{"formula": "one He atom on pristine 2D SiO2 (freestanding hexagonal bilayer)", "case": "TS geometry for crossing the membrane", "xc": "r²SCAN+rVV10", "distance from the sheet's mid-plane [Å]": 2.11, "Bader charge of He [e]": -0.01, "shortest distance from the guest He to the sheet's O [Å]": 2.63, "shortest distance from the guest He to the sheet's Si [Å]": 3.08, "widening of the opening (mean in-plane move of the nearest atoms away from the guest) [Å]": 0.01, "largest displacement of an atom of the sheet [Å]": 0.04}
{"formula": "single Nb atom on suspended 1H-MoS2 monolayer with a 21.8° 5-7 tilt grain boundary having S-S bonds", "case": "as adsorbed", "xc": "r²SCAN+rVV10", "remark": "this method missed its lab check", "distance from the sheet's mid-plane [Å]": 0.00}
{"formula": "single Mo atom on suspended graphene with a one-ring pore (six C atoms removed) and O substituted at its 6 rim sites", "case": "at its energetically most favourable site", "xc": "r²SCAN+rVV10", "distance from the sheet's mid-plane [Å]": 0.27, "Bader charge of Mo [e]": 1.62, "Hirshfeld moment of Mo [μB]": 1.78, "net spin moment [μB]": 2, "shortest Mo-O distance [Å]": 1.93, "shortest Mo-C distance [Å]": 2.01}
{"formula": "one Cd adatom on unsupported graphene with a double vacancy whose 4 dangling bonds are each capped by one H", "case": "at the highest point of the minimum-energy path through the sheet", "xc": "r²SCAN+rVV10", "distance from the sheet's mid-plane [Å]": 0.00, "Bader charge of Cd [e]": 0.87, "Hirshfeld moment of Cd [μB]": 0.00, "net spin moment [μB]": 0, "shortest Cd-C distance [Å]": 2.11, "deformation energy of the sheet [eV]": 4.89}
{"formula": "one potassium atom on an unsupported, defect-free monolayer of 1H-NbS2", "case": "at the highest point of the minimum-energy path through the sheet", "xc": "rev-vdW-DF2", "distance from the sheet's mid-plane [Å]": 0.39, "Bader charge of K [e]": 0.68, "Hirshfeld moment of K [μB]": 0.00, "net spin moment [μB]": 0, "shortest K-S distance [Å]": 2.69, "shortest K-Nb distance [Å]": 3.08}
{"formula": "individual Bi atom on free-standing graphene with a pore-6 defect (six atoms of one ring removed), its 6 edge atoms each decorated with a single H", "case": "at the highest point of the minimum-energy path through the sheet", "xc": "r²SCAN+rVV10", "distance from the sheet's mid-plane [Å]": 0.25, "Bader charge of Bi [e]": 0.70, "Hirshfeld moment of Bi [μB]": 0.72, "net spin moment [μB]": 1, "shortest Bi-C distance [Å]": 2.25, "deformation energy of the sheet [eV]": 4.44}
{"formula": "one He atom on free-standing pristine monolayer 1H-MoS2", "case": "at the transition state for passing through", "xc": "r²SCAN+rVV10", "distance from the sheet's mid-plane [Å]": 0.55, "Bader charge of He [e]": -0.10, "shortest distance from the guest He to the sheet's Mo [Å]": 1.82, "widening of the opening (mean in-plane move of the nearest atoms away from the guest) [Å]": 0.16, "largest displacement of an atom of the sheet [Å]": 0.20, "deformation energy of the sheet [eV]": 1.08}
{"formula": "single Rh atom on free-standing ML 1T-TiS2 with a top-bottom S vacancy pair at the shortest possible separation", "case": "as adsorbed", "xc": "r²SCAN+rVV10", "remark": "this method missed its lab check", "distance from the sheet's mid-plane [Å]": 1.17}
{"formula": "Pb single atom on pristine GaSe monolayer, free-standing", "case": "as adsorbed", "xc": "r²SCAN+rVV10", "remark": "this method missed its lab check", "distance from the sheet's mid-plane [Å]": 5.01}
{"formula": "Al single atom on pristine InSe monolayer, free-standing", "case": "as adsorbed", "xc": "r²SCAN+rVV10", "remark": "this method missed its lab check", "distance from the sheet's mid-plane [Å]": 4.34}
{"formula": "single chromium adatom on a suspended hexagonal SiO2 bilayer without defects", "case": "as adsorbed", "xc": "r²SCAN+rVV10", "remark": "this method missed its lab check", "distance from the sheet's mid-plane [Å]": 4.47}
{"formula": "one Ru atom on free-standing monolayer 1H-WS2 with two S vacancies, one in each face and as close as they can be", "case": "where it lands", "xc": "r²SCAN+rVV10", "remark": "this method missed its lab check", "distance from the sheet's mid-plane [Å]": 1.99}
{"formula": "one aluminum atom on an unsupported, defect-free monolayer of 1H-MoS2", "case": "as adsorbed", "xc": "r²SCAN+rVV10", "remark": "this method missed its lab check", "distance from the sheet's mid-plane [Å]": 3.29}
{"formula": "one Zn atom on free-standing graphene with a four-atom vacancy (one C plus its three nearest neighbours removed) whose 6 rim atoms each carry one H", "case": "as adsorbed", "xc": "r²SCAN+rVV10", "remark": "this method missed its lab check", "distance from the sheet's mid-plane [Å]": 3.20}
{"formula": "single K atom on suspended 1H-MoS2 monolayer with a 21.8° 5-7 tilt grain boundary having S-S bonds", "case": "as adsorbed", "xc": "r²SCAN+rVV10", "remark": "this method missed its lab check", "distance from the sheet's mid-plane [Å]": 3.86}
{"formula": "one Ne atom on free-standing monolayer h-BN with a single B vacancy", "case": "at the transition state for passing through", "xc": "r²SCAN+rVV10", "distance from the sheet's mid-plane [Å]": 0.07, "lateral distance from the defect's centre [Å]": 0.14, "Bader charge of Ne [e]": -0.02, "shortest distance from the guest Ne to the sheet's N [Å]": 2.06, "shortest distance from the guest Ne to the sheet's B [Å]": 2.50, "widening of the opening (mean in-plane move of the nearest atoms away from the guest) [Å]": 0.13}